{"formula": "ordered W₀.₅Mo₀.₅C", "sg": "#44", "case": "sulfur-on-carbon substitution (S_C) (next to 4 Mo and 2 W), site fraction 1/16", "xc": "r2SCAN+SOC", "electronic DOS in a window of about ±0.4 eV centered on the Fermi energy [states/eV per atom]": 0.166}
{"formula": "BaIr2GaSn", "sg": "P4/nmm", "case": "neutral Ir-on-Sn antisite, 30-atom cell", "xc": "PBEsol", "electronic DOS in a window of about ±0.4 eV centered on the Fermi energy [states/eV per atom]": 0.545}
{"formula": "AlNiRh₂", "sg": "#225", "case": "gold-on-nickel substitution (Au_Ni), site fraction 1/8", "xc": "BEEF-vdW", "electronic DOS in a window of about ±0.4 eV centered on the Fermi energy [states/eV per atom]": 0.921, "spin polarization around the Fermi energy [%]": -38.11, "total spin magnetic moment of the cell [μ_B]": 12.76, "maximum spin magnetic moment on a single atom [μ_B]": 0.902}
{"formula": "Zn₆TiMg", "sg": "#123", "case": "cadmium-on-magnesium substitution (Cd_Mg), site fraction 1/4", "xc": "r²SCAN", "electronic DOS in a window of about ±0.4 eV centered on the Fermi energy [states/eV per atom]": 0.489}
{"formula": "YCrO4", "sg": "I41/amd", "xc": "GAM", "electronic DOS in a window of about ±0.4 eV centered on the Fermi energy [states/eV per atom]": 0.408, "spin polarization around the Fermi energy [%]": 99.21, "maximum spin magnetic moment on a single atom [μ_B]": 1.069}
{"formula": "ZnNi₄Ca₂P₃", "sg": "#115", "xc": "HISS", "electronic DOS in a window of about ±0.4 eV centered on the Fermi energy [states/eV per atom]": 0.325}
{"formula": "Ti2MnPd9", "sg": "P4/mmm", "case": "neutral B interstitial, 48-atom cell", "xc": "PBEsol", "electronic DOS in a window of about ±0.4 eV centered on the Fermi energy [states/eV per atom]": 0.389, "spin polarization around the Fermi energy [%]": 21.48, "total spin magnetic moment of the cell [μ_B]": 17.29, "maximum spin magnetic moment on a single atom [μ_B]": 3.981}
{"formula": "CV₂", "sg": "#164", "case": "tin-on-vanadium substitution (Sn_V), 5.56% Sn substitution", "xc": "vdW-DF3-opt2", "remark": "doubtful: the average over energy may be far from the value at the Fermi level itself, and can even change the other way", "electronic DOS in a window of about ±0.4 eV centered on the Fermi energy [states/eV per atom]": 0.592}
{"formula": "Ir₄Si₅", "sg": "#11", "xc": "HSE06", "electronic DOS in a window of about ±0.4 eV centered on the Fermi energy [states/eV per atom]": 0.120}
{"formula": "Zr₅S₈", "sg": "#166", "case": "tellurium-on-sulfur substitution (Te_S) (4-fold site), site fraction 1/32", "xc": "GFN1-xTB (tight binding)", "remark": "doubtful: it relaxed to a cell whose proportions differ from the given one's by over 8%", "electronic DOS in a window of about ±0.4 eV centered on the Fermi energy [states/eV per atom]": 2.388}
{"formula": "Sn₃SbBi₃", "sg": "#2", "case": "aluminum-on-tin substitution (Al_Sn) (site 2 of 3), 16.7% Al substitution", "xc": "HSE12s", "electronic DOS in a window of about ±0.4 eV centered on the Fermi energy [states/eV per atom]": 0.439}
{"formula": "Hf₆O", "sg": "#148", "xc": "r2SCAN+SOC", "electronic DOS in a window of about ±0.4 eV centered on the Fermi energy [states/eV per atom]": 0.514}
{"formula": "Mo₄Ti₂Si₅", "sg": "#15", "case": "neutral molybdenum vacancy (V_Mo) (8-fold site), 44 atoms per supercell", "xc": "PBEsol", "remark": "doubtful: it relaxed to a cell whose proportions differ from the given one's by over 8%", "electronic DOS in a window of about ±0.4 eV centered on the Fermi energy [states/eV per atom]": 0.608}
{"formula": "Y6Zn5Al", "sg": "Cmmm", "xc": "optPBE-vdW", "electronic DOS in a window of about ±0.4 eV centered on the Fermi energy [states/eV per atom]": 0.854}
{"formula": "SnTa₄C₂As", "sg": "#187", "case": "neutral tin antisite on the arsenic site (Sn_As), 32 atoms per supercell", "xc": "optB88-vdW", "electronic DOS in a window of about ±0.4 eV centered on the Fermi energy [states/eV per atom]": 0.394}
{"formula": "W3VS5Se3", "sg": "Pm", "case": "neutral W vacancy (site 3 of 3), 24-atom cell", "xc": "optPBE-vdW", "electronic DOS in a window of about ±0.4 eV centered on the Fermi energy [states/eV per atom]": 0.416}
{"formula": "Al₄PtRu₃", "sg": "#166", "case": "neutral aluminum antisite on the ruthenium site (Al_Ru) (8-fold site), 32 atoms per supercell", "xc": "PBEsol", "electronic DOS in a window of about ±0.4 eV centered on the Fermi energy [states/eV per atom]": 0.213}
{"formula": "Zn₄Cu₂Mg", "sg": "#139", "xc": "LDA", "electronic DOS in a window of about ±0.4 eV centered on the Fermi energy [states/eV per atom]": 0.295}
{"formula": "W₃Ta₂Ti", "sg": "#123", "xc": "optB86b-vdW", "electronic DOS in a window of about ±0.4 eV centered on the Fermi energy [states/eV per atom]": 1.063}
{"formula": "InPd₂SbBi", "sg": "#12", "xc": "optB88-vdW", "electronic DOS in a window of about ±0.4 eV centered on the Fermi energy [states/eV per atom]": 0.390}
{"formula": "SnGe₁₃", "sg": "#44", "xc": "LDA", "electronic DOS in a window of about ±0.4 eV centered on the Fermi energy [states/eV per atom]": 0.055}
{"formula": "Pt₃Ge₂", "sg": "#63", "xc": "r²SCAN", "electronic DOS in a window of about ±0.4 eV centered on the Fermi energy [states/eV per atom]": 0.366}
{"formula": "ordered Cs₀.₅K₀.₅PtO₂", "sg": "#6", "case": "strontium-on-cesium substitution (Sr_Cs), site fraction 1/4", "xc": "HSE06", "remark": "doubtful: the cells may differ in a second way, such as a distortion that only some of them made, so their differences needn't come from the stated change", "electronic DOS in a window of about ±0.4 eV centered on the Fermi energy [states/eV per atom]": 0.286}
{"formula": "Pt₉Ca₂Sr", "sg": "#12", "xc": "r²SCAN", "electronic DOS in a window of about ±0.4 eV centered on the Fermi energy [states/eV per atom]": 0.535}
{"formula": "γ′-Co₃Ti", "case": "arsenic-on-cobalt substitution (As_Co), site fraction 1/24", "xc": "r²SCAN", "remark": "doubtful: the cells may differ in a second way, such as a distortion that only some of them made, so their differences needn't come from the stated change", "electronic DOS in a window of about ±0.4 eV centered on the Fermi energy [states/eV per atom]": 0.676, "spin polarization around the Fermi energy [%]": -74.65, "total spin magnetic moment of the cell [μ_B]": 17.49, "maximum spin magnetic moment on a single atom [μ_B]": 1.816}
{"formula": "Cu7Si", "sg": "Immm", "xc": "vdW-DF2", "electronic DOS in a window of about ±0.4 eV centered on the Fermi energy [states/eV per atom]": 0.267}
{"formula": "Zr6CoIn2", "sg": "P-62m", "xc": "LDA", "electronic DOS in a window of about ±0.4 eV centered on the Fermi energy [states/eV per atom]": 1.165}
{"formula": "MoTiSi", "sg": "#157", "case": "niobium-on-titanium substitution (Nb_Ti), site fraction 1/9", "xc": "LDA", "electronic DOS in a window of about ±0.4 eV centered on the Fermi energy [states/eV per atom]": 0.820}
{"formula": "ordered Sb₃Te₀.₅Se₁.₅", "sg": "#6", "xc": "PBEsol", "electronic DOS in a window of about ±0.4 eV centered on the Fermi energy [states/eV per atom]": 0.448, "formation energy referenced to the R3̄m phases of Sb₃Te₂ and Sb₃Se₂ [meV/atom]": 4.429}
{"formula": "AuNi₄S₈", "sg": "#216", "xc": "HISS", "electronic DOS in a window of about ±0.4 eV centered on the Fermi energy [states/eV per atom]": 0.368}
{"formula": "Al₆Ag₆La", "sg": "#12", "case": "neutral aluminum antisite on the silver site (Al_Ag) (site 1 of 3), 26 atoms per supercell", "xc": "r²SCAN", "electronic DOS in a window of about ±0.4 eV centered on the Fermi energy [states/eV per atom]": 0.310}
{"formula": "Pt₂Si₃", "sg": "#194", "case": "tungsten-on-silicon substitution (W_Si) (4-fold site), site fraction 1/18", "xc": "rMS-RPBEl", "electronic DOS in a window of about ±0.4 eV centered on the Fermi energy [states/eV per atom]": 0.312}